Calculations on the reaction OH(surface) + 1/2 F2(g) → F(surface) + 1/2 O2(g) + 1/2 H2(g) on α-quartz SiO$_2$(0001) surface bearing 9.7 geminal silanols per nm², with 9.7 OH per nm² then replaced by F (surface unit cell of 1.44 nm²) with r2SCAN+rVV10 (remark: not checked against measurements) yield a mean reaction energy (from zero up to this coverage) of -0.54 eV. Calculations on the gas-phase dissociation CoCp(CO)(PH3)⁻ → CoCp(PH3)⁻ + CO with ωB97M-V//ωB97X-D3(BJ) (remark: not checked against measurements; the double hybrid and the other functionals disagree; spin-contaminated) yield a dissociation energy at 0 K of 1.35 eV. Calculations on SiMe3(NMe2) adsorbed on fluorinated anatase TiO2(101), with 5.2 terminal F and 5.2 bridging F per nm² (undissociated, 0.86 molecules/nm²) with rev-vdW-DF2//r2SCAN+rVV10 (remark: not checked against measurements; the gap nearly closes, so it's sensitive to the cell and method) yield an adsorption energy (negative if bound) of -0.82 eV. With r2SCAN on HSE06 geometries, we obtain for C on the O site (CO) in cassiterite (SnO$_2$) (charge -1, spin 1/2, about C2v symmetry, nucleus: Sn with 6 O at 2.03 to 2.07 Å, 4.85 Å from the atom with the most spin, mean of 4 alike) (remark: rough, as it's sensitive to the k-mesh; the isotropic part lacks core polarization) an isotropic ¹¹⁹Sn hyperfine coupling a of -29.0 MHz and an axial ¹¹⁹Sn hyperfine coupling b (A∥ = a + 2b) of -1.68 MHz. Calculations on the (110) surface of ZrSi2 in Cmcm (outer planes as cut: Si/Si/Zr/Zr at depths of 0.0/0.7/1.2/2.0 Å, axes: 3.7 × 14.8 × 3.7 Å) with rev-vdW-DF2 (remark: not checked against measurements) yield a work function of 5.0 eV. As measured, ZrSi2 (Cmcm) has a work function of 3.8 eV (298 K). With LDA, we obtain for wurtzite GaN with 16.7% Mg and 16.7% Zr on the cation sublattice ((0001) film, equibiaxial strain -2%, one SQS realization (Ga$_{32}$Mg$_8$Zr$_8$N$_{48}$), single polarization domain) (remark: not checked against measurements) an elastic constant C11 of 298 GPa, an elastic constant C12 of 152 GPa, an elastic constant C13 of 122 GPa, an elastic constant C33 of 287 GPa and an elastic constant C44 of 66 GPa. With r2SCAN+rVV10, we obtain for the antipolar Pbca phase of Hf$_{0.5}$Zr$_{0.5}$O$_2$ with 6.25% Ge substitution on the cation sublattice (Hf$_{15}$Zr$_{15}$Ge$_2$O$_{64}$ SQS supercell, one configuration, matched to the polar phase's (111) plane at 0% biaxial strain, own lowest-energy orientation) an effective coordination number of O of 3.4 and a mean bond length of O of 2.126 Å. With ωB97M-V with measured sublimation enthalpies and rev-vdW-DF2's formation energy of the solid, we obtain for the reaction 3 IrCl(CO)3(g) + 13 SiH2I2(g) → Ir3Si5(s) + 13/2 SiI4(g) + 3/2 SiCl2(g) + 9 CO(g) + 13 H2(g) (remark: this method missed its lab check) a reaction enthalpy at 298 K of -2.25 eV. With HSE06 on r2SCAN geometries, we obtain for an O atom (bonded to 2 In and 1 Zn; to 3 In and 1 Zn without the defect; 2.83 Å from the defect) at interstitial H (charge +1; as a hydroxyl; nearest metals Zn at 2.4 Å, In at 2.7 Å, In at 2.7 Å, In at 2.7 Å and Ga at 3.4 Å) in amorphous In-Ga-Zn oxide (In:Ga:Zn = 3:1:2) (remark: such values missed their lab check; a learned potential made the glass) a quadrupole coupling C_Q of ¹⁷O of 4.81 MHz. Calculations on gaseous SiH2(CF3) (name: dihydrido(trifluoromethyl)silicon) with PBE0-D3(BJ)//ωB97X-D3(BJ) (remark: not checked against measurements) yield a vertical ionization energy of 9.57 eV, an adiabatic ionization energy (the cation is rearranged) of 6.88 eV, a vertical electron affinity of 1.47 eV and an anion vertical detachment energy of 2.70 eV. With rev-vdW-DF2, we obtain for MoF6 adsorbed on Si-terminated tetragonal MoSi2(112) a zero-point energy change on adsorption of -0.03 eV, a net Bader charge on the adsorbate of -1.61 e, a work function change on adsorption (one adsorbate per 1.24 nm²) of 0.95 eV and a highest harmonic wavenumber of the adsorbate of 687 cm-1. With ωB97M-V//ωB97X-D3(BJ), we obtain for the gas-phase dissociation CoHCl⁺ (rearranged) → CoCl + H⁺ (remark: not checked against measurements; unsure, as CCSD(T) disagrees) a dissociation energy at 0 K of 7.58 eV. Calculations on aluminum-terminated (110) surface of B20 PtAl, flat and clean (termination whose top layer sits 0.65 Å above the next (Al/Pt) layer, primitive surface unit cell) with r2SCAN yield a relaxation of the top interlayer spacing (negative if it contracts) of -13.8 %. With HSE06 on r2SCAN geometries, we obtain for an O atom (bonded to 4 In; 3.73 Å from the defect) at interstitial H (charge -1; as H on metal; nearest metals In at 1.8 Å, In at 2.0 Å, Ga at 2.8 Å, In at 3.0 Å and Ga at 3.7 Å) in a-InGaO (In:Ga = 3:1) (remark: such values missed their lab check; a learned potential made the glass; usually not the lowest form at this charge) a quadrupole coupling C_Q of ¹⁷O of -1.66 MHz. With HSE06 on r2SCAN geometries, we obtain for an In atom (bonded to 5 O at 2.03 to 2.40 Å) in low-density amorphous InGaZnO$_4$ (4.75 g/cm³) (pristine structure from quench run 1) (remark: such values missed their lab check, which had only other elements; a learned potential made the glass) a quadrupole coupling C_Q of ¹¹⁵In of 336 MHz. With RPBE on rescaled r2SCAN geometries, we obtain for Cu3Al in Pmmn (with the a axis shorter than b) (remark: not checked against measurements) a bulk ballistic conductance per area at 300 K (along [010]) of 0.953 ×10¹⁵ S/m². Calculations on the reaction SnCl$_2$(g) → SnCl(g) + Cl(g) with PBE0-D3(BJ)//ωB97X-D3(BJ) (remark: not checked against measurements) yield a bond dissociation energy at 0 K of 3.92 eV. Calculations on the reaction Ru(CO)3(tmm·H)* + H2 → Ru(CO)2(tmm·H)(H2)* + CO on β-Si3N4(0001) with 6.0 OH and 6.0 NH per nm², carrying the product of O-H* + Ru(tmm)(CO)3 → O-Ru(CO)3(tmm·H)* (1.50 nm² cell, gas at 10 Pa) with transition-state theory on HSE06-D3(BJ)//r2SCAN+rVV10 (remark: not checked against measurements; a lower path may exist; the ligand could probably leave far faster unaided; the slab has a lower form) yield a Arrhenius activation energy of the reaction from the adsorbed state (250 °C) of 1.05 eV, a log10 of the rate constant of the reaction from the adsorbed state in s⁻¹ (250 °C) of 3.4, a log10 of the reverse rate constant in s⁻¹ (250 °C) of 10.0 and a log10 of the reaction probability per collision (250 °C) of -9.4. Calculations on Mg on the Si site (MgSi) in zincblende SiC ([defect] = 1×10²⁰ cm⁻³, q = -2, ignoring scattering from mobile carriers) with HSE06 (partly with r2SCAN force constants) + T-matrix and Boltzmann transport (remark: the same calculation in r2SCAN missed its lab check on dopants that give free carriers; may not be converged in the phonon mesh) yield a lattice thermal conductivity at 300 K (with only the defect's mass change) of 530 W/(m K). With r2SCAN+rVV10, we obtain for the reaction Si-H + HCl → Si-Cl + H2 of one molecule with one Si-H bond in amorphous SiC:H with a hydrogen content of 42 at.% (simulation cell Si$_{40}$C$_{44}$H$_{60}$) (single representative bond, r = 1.48 Å, attacked Si: r(Si-H) = 1.48 Å, r(Si-C) = 1.85/1.87/1.89 Å, leaving H: bound to 1 Si) (remark: this method missed its lab check on reaction energies; the glass is a bond-switching model) a reaction energy (from the free gas and the empty glass, with the by-product removed to the gas, negative if favourable) of -0.57 eV. Calculations on an O atom (bonded to 3 Ga and 1 Zn at 1.95 to 2.21 Å) in a-GaZnO (Ga:Zn = 5:1) (pristine structure from quench run 1) with r2SCAN with semicore states (remark: such values missed their lab check; a learned potential made the glass) yield a quadrupole coupling C_Q of ¹⁷O of 3.27 MHz. With r2SCAN-D4//ωB97X-D3(BJ), we obtain for the gas-phase dissociation BH2(tBu) → BH(tBu) + H (remark: not checked against measurements) a bond dissociation energy at 0 K of 4.25 eV. Calculations on single Al atom on freestanding monolayer 1H-WSe$_2$ with an O_Se substitutional defect in the upper face with HSE06+rVV10 on r2SCAN+rVV10 geometries (remark: not checked against measurements) yield a barrier to pass through the sheet from where it lands (from above) of 3.05 eV and a barrier to pass through the sheet from where it lands (from below) of 2.17 eV. With PBEsol ΔSCF on HSE06 geometries, we obtain for an N atom (bonded to 1 H at 1.01 Å and 3 Si at 1.77 to 2.02 Å; 2.6 Å from the defect's centre; 3.0 Å into the amorphous Si3N4 from the interface) at an N dangling bond (backed by two Si) (charge -1; 1.3 Å into the amorphous Si3N4 from the interface) in a stack of SiO2 on Si3N4 (model 2) (remark: atoms' shifts narrowly missed their lab check; one small model of the interface) a core-level N 1s binding-energy shift (relative to the mean line inside the amorphous Si3N4 without the defect) of -0.64 eV, an initial-state part of the N 1s shift (relative to the mean line inside the amorphous Si3N4 without the defect) of -0.98 eV and a final-state (screening) part of the N 1s shift (relative to the mean line inside the amorphous Si3N4 without the defect) of 0.34 eV. Calculations on zb-AlN:Ca,Hf with Ca on 25% and Hf on 25% of cation sites (relaxed lattice parameters and positions (zero stress), one Al$_{24}$Ca$_{12}$Hf$_{12}$N$_{48}$ SQS, no configurational averaging) with r2SCAN+rVV10 yield an effective coordination number of N of 3.3 and a mean bond length of N of 1.982 Å. Calculations on a free-standing (0001) film of 5 cation layers cut from layered hexagonal (P63/mmc) AlN (indexed on a 3.3 × 3.3 × 4.1 Å cell, bare) with r2SCAN+rVV10 (remark: not checked against measurements; the k-mesh can miss a band edge) yield an ionisation energy (mean of both faces) of 5.76 eV, an electron affinity (mean of both faces) of 1.63 eV and a calculated band gap (counting any surface states) of 4.1 eV. Calculations on the dipolar dissociation (DD) channel e⁻ + YH$_2$(NH$_2$) → [NH$_2$]⁻ + [YH$_2$]⁺ + e⁻ (gas phase) with r2SCAN-D4//ωB97X-D3(BJ) (remark: not checked against measurements) yield a thermochemical threshold energy at 0 K of 9.87 eV. Calculations on an interstitial Cu atom (Cu$_{\mathrm{i}}$) in zincblende CdS in F$\bar{4}$3m (under the most favourable growth conditions for the dopant, Δμ_Cu = 0 eV relative to the elemental phase) with r2SCAN with HSE06 band edges + a hydrogenic model with r2SCAN's band mass (remark: a lower state may be missing; not checked against measurements) yield a formation energy with Fermi level at valence band top (charge 0) of 1.56 eV. Calculations on the reaction CH3CH(CH3)NC(CH3)N* → CH3C(CH3)NC(CH3)N* + H* on Co/Si-terminated CoSi(100) with rev-vdW-DF2 (remark: not checked against measurements) yield a reaction energy (each species adsorbed separately) of 0.45 eV. With r2SCAN+rVV10, we obtain for the polar Pca2₁ phase of Hf$_{0.5}$Zr$_{0.5}$O$_2$ with 6.25 cat.% Ce (Hf$_{15}$Zr$_{15}$Ce$_2$O$_{64}$ SQS supercell, one configuration, matched to the polar phase's (111) plane at -3% biaxial strain, own lowest-energy orientation) an effective coordination number of O of 3.4 and a mean bond length of O of 2.123 Å. With DD-RSH-CAM, we obtain for Mo on the Si site (MoSi) in tetragonal HfSiO$_4$ in I4$_1$/amd a zero phonon line (electron capture at charge +1) of 4.45 eV, a relaxation energy (electron capture at charge +1) of 1.24 eV, a mean phonon energy (electron capture at charge +1) of 100 meV, a lower bound on the Huang Rhys factor (electron capture at charge +1) of 12.5, a classical barrier to nonradiative capture (electron capture at charge +1) of 2.08 eV and an emission peak if radiative (electron capture at charge +1) of 3.21 eV. With r2SCAN ΔSCF on HSE06 geometries, we obtain for an O atom (bonded to 1 H at 0.99 Å and 2 Si at 1.74 to 1.75 Å; bonded to the added H; 3.5 Å into the amorphous SiO2 from the interface) at interstitial H (charge +1; 4.3 Å into the amorphous SiO2 from the interface) in a stack of SiO$_2$ film on the Si(110) substrate (remark: atoms' shifts narrowly missed their lab check; one small model of the interface) a core-level O 1s binding-energy shift (relative to the same atom without the defect) of 3.85 eV.